Calculated properties

According to ωB97M-V//r²SCAN+rVV10 with a CCSD(T) cluster correction, the ligand transfer F* + BI3 → I* + BFI2, which hands I to a top Si atom (originally bonded to 3 O and 1 F) on α-cristobalite SiO2(101) with 4.9 F per nm² (1.63 nm² cell) (remark: r2SCAN+rVV10 missed its lab check on barriers) has an activation barrier relative to the adsorbed state of 1.66 eV, a ΔE_TS (relative to the separated reactants) of 1.23 eV, a reverse reaction barrier with the products still adsorbed of 1.56 eV and an overall activation barrier including product desorption (maximum energy increase from any state to a subsequent one) of 1.66 eV.
At the r²SCAN+rVV10 level, the etch step (*Ge)(*GeF)GeF2 + F(g) → (*Ge)GeF3 + *GeF• (F• breaking the Ge-Ge chain bond; once the site has reacted with 1 F2) on mono-F-terminated Ge(110), one F per top-layer Ge (1.36 nm² supercell) (remark: this method missed its lab check on barriers; no saddle was found; semilocal DFT tends to lower or remove radicals' barriers) shows an energy barrier from the start of the reaction path of 0.00 eV.